Calculated properties

Compound & System & Method & Remark & Result \\
\hline
gas-phase dissociation CuCp(py)⁺ → CuCp⁺ + pyridine & py: pyridine & ωB97M-V//ωB97X-D3(BJ) & not checked against measurements; the double hybrid and the other functionals disagree & dissociation energy at 0 K 2.53 eV \\
Cu at the coincidence boundary between Ru (0001) and WC-prototype TaN (0001) terminated by N & area per solute 1.01 nm², supercell with 16:13 surface cells, rotation angle 13.9°, in-plane strains in TaN of 2.2% and 2.2% & PBEsol & the same calculation in r2SCAN missed its lab check; an idealized interface, with no sites tried inside the TaN; the fracture surfaces are metastable & ΔW$_{sep}$ per solute atom (Rice-Wang), solute on the TaN fracture surface, negative for embrittlement 0.33 eV \\